Computed values

Compound & Symmetry & Case & Functional & Remark & Calculated bandgap energy [eV] & observed \\
\hline
(100)-oriented AuPSr surface & I4$_1$md, no. 109 & 4.3 Å thin film & HISS+SOC & - & 0.67 & - \\
TlF3 & Pnma & - & vdW-DF-cx & - & 1.29 & - \\
GeMg$_3$Si & Pmc2$_1$, no. 26 & - & TM & - & 0.00 & - \\
(101)-oriented KP$_2$Rh$_2$ surface & I4/mmm, no. 139 & 11.1 Å thin film & HSE & - & 0.00 & - \\
InNaS$_4$Zn$_2$ & Cm, no. 8 & - & HSE & - & 2.50 & - \\
AsBiLaNi$_2$ & P4/nmm, no. 129 & - & HSE & - & 0.00 & - \\
(100)-oriented B$_2$RuTi$_2$ surface & P4/mbm, no. 127 & 5.8 Å thin film & HSE & - & 0.00 & - \\
Au$_2$HfHgLi$_2$ & Cm, no. 8 & - & HISS & - & 0.00 & - \\
cadmium iodide & P$\bar{3}$m1, no. 164 & 2D sheet, 2-layer slab & HSE03 & - & 3.17 & bulk CdI2 (phase not stated): band gap 3.5 eV \\
(010)-oriented Cu$_2$F$_6$La surface & C2/m, no. 12 & 8.1 Å thin film & HSE & - & 0.83 & - \\
Pb3ZnSTeSe2 & Amm2 & - & HSE & doubtful: it relaxed to a cell whose proportions differ from the given one's by over 8% & 0.95 & - \\
ordered Na$_{0.5}$Li$_{0.5}$O & Cmcm, no. 63 & - & HSE & - & 4.19 & - \\
HfS$_2$Se$_4$Sn$_2$ & C2/m, no. 12 & - & LDA & doubtful: the gap is so narrow that the bands may be crossed or inverted & 0.08 & - \\
CoNi$_3$Pt & R3m, no. 160 & - & HSEsol & - & 0.00 & - \\
ordered ZnSi$_{0.25}$Ge$_{0.75}$O$_3$ & R3, no. 146 & - & HSE & - & 4.14 & - \\
(110)-oriented Fr$_4$HfTe$_4$ surface & I$\bar{4}$2m, no. 121 & 16.4 Å thin film & HSE & - & 2.62 & - \\